Compound & Case & Functional & Remark & Core-level C 1s binding-energy shift (relative to C bonded to 2 H, N and C in gaseous Zr(NEtMe)4) [eV] & Initial-state part of the C 1s shift (relative to C bonded to 2 H, N and C in gaseous Zr(NEtMe)4) [eV] & Final-state (screening) part of the C 1s shift (relative to C bonded to 2 H, N and C in gaseous Zr(NEtMe)4) [eV] \\
\hline
hydroxylated α-cristobalite SiO₂(101) (single silanols, 4.9 OH/nm²) & C atom (in C6H18N3Zr; bonded to 2 H, N and C; one of 2 alike) of the adsorbed product of the step O-Zr(NEtMe)3* + NH3 → O-Zr(NH2)(NEtMe)2* + HNEtMe (earlier: Zr(NEtMe)4 binds at O-H and loses NEtMe as HNEtMe), adsorbate coverage of 0.61 per nm² & r2SCAN ΔSCF on r2SCAN+rVV10 geometries & not checked against measurements; the product may have lower forms & -0.09 & 0.49 & -0.58 \\